| crystal | space group | method | band gap Eg including spin-orbit coupling (r2SCAN) [eV] |
|---|---|---|---|
| Cs2SnAs2S6 | P-3m1 | r²SCAN + spin-orbit coupling | 0.63 |